First-principles data

According to RPBE//rev-vdW-DF2, the reaction N2O* → NO* + N* on Ru(0001) precovered with 0.6 p-cymene per nm² (1.59 nm² cell, cymene: p-cymene) has a forward barrier Ea,fwd, referenced to the adsorbed reactant of 0.07 eV and a reverse activation energy relative to the separately adsorbed products of 2.36 eV.
At the optB88-vdW//rev-vdW-DF2 level, the reaction Rh(MeCp)(chd)* → Rh(cyclo[C(CH2)CHCHCHCH])(chd)* + H* on Rh(211) precovered with 11.2 H per nm² (1.78 nm² cell, chd: 1,3-cyclohexadiene) (remark: the same calculation in rev-vdW-DF2 missed its lab check on clean surfaces' barriers; an adsorbate's ring lies on the surface, and has nearly left its metal; the saddle has no imaginary mode on a rigid slab) shows a forward barrier Ea,fwd, referenced to the adsorbed reactant of 0.78 eV.
According to optB88-vdW//rev-vdW-DF2, the loss of one H atom from adsorbed (CH3)3CNH2 to the Mo(110) surface, leaving CH3C(CH2)(CH3)NH2* and H*, at a NH precoverage of 10.7 per nm² (1.12 nm² cell) (remark: the same calculation in rev-vdW-DF2 missed its lab check on clean surfaces' barriers) has a forward barrier Ea,fwd, referenced to the adsorbed reactant of 1.31 eV, an ETS relative to the gas-phase reactant of 0.55 eV and a change in transition-state energy from the clean surface, with both energies relative to the gas of 1.24 eV.
At the RPBE//rev-vdW-DF2 level, the reaction CHCHCO* → CHCHC* + O* on Ir(100) shows a forward barrier Ea,fwd, referenced to the adsorbed reactant of 1.11 eV.
At the RPBE//rev-vdW-DF2 level, Al(CH3)2Cl2* → Al(CH3)Cl2* + CH3* on D0₂₃ ZrAl3(110) (Al-terminated) (remark: the saddle is mainly another motion than the bond's breaking; further bonds break past the saddle) shows a forward barrier Ea,fwd, referenced to the adsorbed reactant of 0.60 eV.
According to r2SCAN+rVV10//rev-vdW-DF2, the reaction Si2H6* → 2 SiH3* on Ni/Si-terminated NiSi(111) precovered with 6.9 Cl per nm² (1.16 nm² cell) (remark: the same calculation in rev-vdW-DF2 missed its lab check on clean surfaces' barriers; the surface itself rearranges; the layer rearranges into a higher form than its reference, and a lower one may exist; only an estimate, as no saddle converged) has a forward barrier Ea,fwd, referenced to the adsorbed reactant of 1.03 eV, a reverse activation energy relative to the separately adsorbed products of 1.85 eV and an ETS relative to the gas-phase reactant of 0.50 eV.
According to r2SCAN+rVV10//rev-vdW-DF2, the reaction Ru(C6H6)(chd)* → Ru(cyclo[CH2CHCHCHCHCH])(C6H6)* + H* on Al-terminated RuAl(100) precovered with 22.3 Ru per nm² (1.61 nm² cell, chd: 1,3-cyclohexadiene) (remark: the same calculation in rev-vdW-DF2 missed its lab check on clean surfaces' barriers; the surface itself rearranges; may include the slab's own magnetism; an adsorbate's ring lies on the surface, and has nearly left its metal; it may split as it lands; the barrier may be far too high, as the path may not begin at the reactant's lowest pose; the saddle has no imaginary mode on a rigid slab; the program warned about an electronic state; the search may have missed a lower arrangement of the layer; DFT didn't follow the whole path) has a forward barrier Ea,fwd, referenced to the adsorbed reactant of 1.39 eV.
At the rev-vdW-DF2 level, the reaction Hf(N(CH3)2)3(NH3)(Cp)* → Hf(N(CH3)2)3(Cp)* + NH3* on Hf/N-terminated HfN(100) (remark: this method missed its lab check) shows a forward barrier Ea,fwd, referenced to the adsorbed reactant of 0.19 eV.
According to r2SCAN+rVV10//rev-vdW-DF2, the reaction Ti(N(CH3)2)3(Cp)* → Ti(N(CH3)2)2(Cp)* + N(CH3)2* on Si-terminated C54-TiSi2(111) precovered with 8.8 Si per nm² (1.82 nm² cell) (remark: the same calculation in rev-vdW-DF2 missed its lab check on clean surfaces' barriers; the surface itself rearranges; the search may have missed a lower arrangement of the layer) has a forward barrier Ea,fwd, referenced to the adsorbed reactant of 0.60 eV, an ETS relative to the gas-phase reactant of -1.03 eV and a change in transition-state energy from the clean surface, with both energies relative to the gas of -0.47 eV.
According to optB88-vdW//rev-vdW-DF2, SiH3N(CH3)2* → N(CH3)2* + SiH3* on Si-terminated NbSi2(10-12) with 3.9 CH3O nm⁻² preadsorbed (1.53 nm² cell) (remark: the same calculation in rev-vdW-DF2 missed its lab check on clean surfaces' barriers; an adsorbed state may be short-lived; only an estimate, as no saddle converged; further bonds break past the saddle) has a forward barrier Ea,fwd, referenced to the adsorbed reactant of 0.29 eV.
At the r2SCAN+rVV10//rev-vdW-DF2 level, CH3CH(CH3)N* → CH3C(CH3)N* + H* on the Al-terminated NiAl(100) surface (remark: the same calculation in rev-vdW-DF2 missed its lab check) shows a forward barrier Ea,fwd, referenced to the adsorbed reactant of 0.13 eV.
According to RPBE//rev-vdW-DF2, the reaction AlH(hfac)* → Al(hfac)* + H* on Al/Cu-terminated η2-CuAl(001) (axes b < c < a) (hfac: hexafluoroacetylacetonate) has a forward barrier Ea,fwd, referenced to the adsorbed reactant of 1.15 eV.
According to optB88-vdW//rev-vdW-DF2, HCOOH* → CHOH* + O* on Pt(111) (remark: the same calculation in rev-vdW-DF2 missed its lab check) has a forward barrier Ea,fwd, referenced to the adsorbed reactant of 1.52 eV and an ETS relative to the gas-phase reactant of 0.87 eV.
At the RPBE//rev-vdW-DF2 level, MoOCl4(ads) → MoCl4(ads) + O(ads) on Mo3Si(110) (Si termination, H precoverage 14.8 nm⁻²) (1.35 nm² cell) (remark: the layer rearranges into a higher form than its reference, and a lower one may exist; it may split as it lands; the saddle has no imaginary mode on a rigid slab; the saddle is mainly another motion than the bond's breaking) shows a forward barrier Ea,fwd, referenced to the adsorbed reactant of 0.88 eV.
At the r2SCAN+rVV10//rev-vdW-DF2 level, the decomposition of CH3CCH* into CH2CCH* and H* over the Mo/Si-terminated (110) facet of MoSi2 in its tetragonal phase (remark: the same calculation in rev-vdW-DF2 missed its lab check) shows a forward barrier Ea,fwd, referenced to the adsorbed reactant of 1.01 eV and an ETS relative to the gas-phase reactant of -2.14 eV.
According to r2SCAN+rVV10//rev-vdW-DF2, the reaction TiCpCl* → TiCl* + (Cp)* on Si/Ti-terminated Ti5Si3(0001) (remark: the same calculation in rev-vdW-DF2 missed its lab check; run without spin, with rev-vdW-DF2's change with spin added; the program warned about an electronic state; the saddle has no imaginary mode on a rigid slab) has a forward barrier Ea,fwd, referenced to the adsorbed reactant of 0.83 eV.